Simulation summary

monoclinic HfO2 (No. 14), Fe_i center, charge 0, spin 1, about C1 symmetry, nucleus: O with 4 Hf at 2.16 to 2.32 Å and 1 Fe at 2.41 Å, 2.41 Å from the atom with the most spin / DD-PBE0 on HSE06 geometries / ¹⁷O A_iso: -15.4 MHz / anisotropic ¹⁷O hyperfine coupling constant b (A∥ = a + 2b): -3.28 MHz / N↑ − N↓ in the atom's Voronoi cell: 0.029 electrons
α-quartz SiO2 (No. 154), (Mg_Si–C_Si) defect complex, charge -1, spin 1/2, about C1 symmetry, nucleus: O with 1 Si at 1.66 Å, with the most spin / PBEsol on HSE06 geometries / ¹⁷O A_iso: -18.6 MHz / anisotropic ¹⁷O hyperfine coupling constant b (A∥ = a + 2b): -107 MHz / ¹⁷O NQCC: -11.7 MHz / N↑ − N↓ in the atom's Voronoi cell: 0.743 electrons